First-principles data

When a neutral Sb antisite on the Al site in trigonal ordered In0.5Al0.5As0.5Sb0.5 in #156 (36-atom supercell, elemental reference states) is calculated with DFT-PBEsol (remark: doubtful: it includes the strain energy of another functional's geometry), the formation energy is 1.6 eV.
We ran DFT-r2SCAN on a neutral Mg antisite on the Zn site in cubic ordered Mg0.25Zn0.75O in #221 (32-atom supercell, elemental reference states) (remark: doubtful: it includes the strain energy of another functional's geometry) and found that its formation energy is -2.8 eV.
We ran DFT-PBE on a neutral Cl vacancy in cubic KCsTeCl6 in #216 (36-atom supercell, elemental reference states) and found that its formation energy is 1.8 eV.
We ran SevenNet-l3i5 (machine-learned potential) on a neutral Mg vacancy (10-fold site) in Mg6As2BiSb in Fmm2 (30-atom cell, from the pure elements) and found that its formation energy is 0.5 eV.
We ran RPBE+D3 on a neutral As vacancy (next to 1 Al and 3 Ga) in Ga2AlAs3 in P3m1 (24-atom cell, from the pure elements) (remark: doubtful: it includes the strain energy of another functional's geometry) and found that its formation energy is 3.2 eV.
When a neutral Si-on-Pt antisite (site 4 of 4) in Pt4GeSi3 in Pm (32-atom cell, from the pure elements) is calculated with MACE-MPA-0 (machine-learned potential), the formation energy is 2.6 eV.
When a neutral W vacancy in trigonal ordered W0.5Mo0.5Se1.5Te0.5 in #156 (24-atom supercell, elemental reference states) is calculated with rev-vdW-DF2, the formation energy is 3.0 eV.
When a neutral Al vacancy in rhombohedral ordered Ga0.5Al0.5As0.5Sb0.5 in #160 (28-atom supercell, elemental reference states) is calculated with MACE-MPA-0 (machine-learned potential), the formation energy is 1.6 eV.
We ran DFT-PBE on a neutral Zr vacancy in beta-zirconium monosilicide in #63 (28-atom host supercell, Zr-rich regime) and found that its formation energy is 3.8 eV.
When a neutral Na vacancy in tetragonal sodium iron arsenide (NaFeAs) in #129 (24-atom supercell, elemental reference states) is calculated with r²SCAN+rVV10, the formation energy is 1.0 eV.
When the neutral Te self-interstitial in rhombohedral NiPtTe2 in #160 (28-atom supercell, elemental reference states) is calculated with DFT-PBE (remark: doubtful: it includes the strain energy of another functional's geometry), the formation energy is 2.2 eV.
When a neutral Nb vacancy in hexagonal NbVC2 in #187 (36-atom supercell, elemental reference states) is calculated with MACE-MPA-0 (machine-learned potential), the formation energy is 3.6 eV.
We ran PBEsol+D3 on a neutral S vacancy in In4Se3S in P3m1 (32-atom cell, from the pure elements) (remark: doubtful: it includes the strain energy of another functional's geometry) and found that its formation energy is 2.7 eV.
We ran DFT-PBE on a neutral O vacancy (site 1 of 2) in rhombohedral ordered LiTa0.5Nb0.5O3 in #146 (40-atom supercell, elemental reference states) and found that its formation energy is 6.1 eV.
We ran DFT (LDA) on a neutral Li vacancy in rhombohedral lithium hexafluorobismuthate (LiBiF6) in #148 (32-atom supercell, elemental reference states) (remark: doubtful: it includes the strain energy of another functional's geometry) and found that its formation energy is 8.1 eV.
We ran DFT-PBEsol on a neutral Ta vacancy in TaB in Fm-3m (32-atom cell, Ta-rich) and found that its formation energy is 7.2 eV.
When a neutral C vacancy in 2H-carborundum (36-atom host supercell, C-rich regime) is calculated with DFT-PBE (remark: doubtful: it includes the strain energy of another functional's geometry), the formation energy is 4.7 eV.
When a neutral Ge-on-Si antisite (next to 2 C) in Si4C3Ge in Amm2 (32-atom cell, from the pure elements) is calculated with PET-OMat-S (machine-learned potential), the formation energy is 1.0 eV.
When a neutral interstitial Li atom in tetragonal lead(II) titanate (30-atom supercell, elemental reference states) is calculated with DFT-PBE (remark: doubtful: it includes the strain energy of another functional's geometry), the formation energy is 0.3 eV.
When a neutral Sr vacancy (next to 6 Te) in hexagonal Sr3SeTe2 in #187 (24-atom supercell, elemental reference states) is calculated with PET-OMat-S+D3(BJ) (machine-learned potential), the formation energy is 5.6 eV.
When a neutral In antisite on the Ga site in rhombohedral ordered In0.5Ga0.25Al0.25Sb in #160 (32-atom supercell, elemental reference states) is calculated with PET-MAD-S 1.6 (machine-learned potential), the formation energy is -0.1 eV.
When a neutral Sr antisite on the Ba site in monoclinic ordered Ba0.5Sr0.5O in #12 (-3.6% biaxial strain in the (11-20) plane (cubic {110}), 36-atom supercell, referenced to the pure elements) is calculated with SevenNet-l3i5 (machine-learned potential), the formation energy is -0.7 eV.
When a neutral Ga vacancy in rhombohedral GaBP2 in #160 (+1% biaxial strain in the (0001) plane (cubic {111}), 28-atom supercell, referenced to the pure elements) is calculated with DFT (LDA) (remark: doubtful: it includes the strain energy of another functional's geometry), the formation energy is 2.9 eV.
We ran PBE+D3 on a neutral N vacancy (site 5 of 8) in SiGe5N8 in Pm (28-atom cell, from the pure elements) (remark: doubtful: it includes the strain energy of another functional's geometry) and found that its formation energy is 2.3 eV.
When a neutral Mg vacancy (6-fold site) in hexagonal Mg2Ca in #194 (36-atom host supercell, Mg-rich regime) is calculated with r²SCAN+D4 (remark: doubtful: it includes the strain energy of another functional's geometry), the formation energy is 1.1 eV.
We ran PW91 on a neutral N vacancy (site 1 of 4) in triclinic ordered Si0.5Ge1.5N2O in #1 (30-atom supercell, elemental reference states) (remark: doubtful: it includes the strain energy of another functional's geometry) and found that its formation energy is 3.4 eV.
We ran MACE-MPA-0 (machine-learned potential) on a neutral Ga antisite on the Al site in rhombohedral ordered In0.5GaAl0.5O3 in #146 (40-atom supercell, elemental reference states) and found that its formation energy is 3.0 eV.
We ran DFT-r2SCAN on a neutral Ru vacancy in marcasite-type ruthenium diantimonide (24-atom host supercell, Sb-rich regime) and found that its formation energy is 1.3 eV.
We ran DFT-PBE on a neutral Ni vacancy (13-fold site) in trigonal NiPtSi in #156 (24-atom supercell, elemental reference states) and found that its formation energy is 0.9 eV.
We ran MACE-MPA-0 (machine-learned potential) on a neutral O vacancy in cubic antiperovskite Na3OCl (40-atom supercell, elemental reference states) and found that its formation energy is 5.4 eV.
When a neutral Zr antisite on the W site in C15 W2Zr (24-atom host supercell, W-rich regime) is calculated with DFT-PBE, the formation energy is 1.5 eV.
We ran DFT-r2SCAN on a neutral H interstitial in K2PtF6 in P-3 (27-atom cell, from the pure elements) (remark: doubtful: it includes the strain energy of another functional's geometry) and found that its formation energy is 0.3 eV.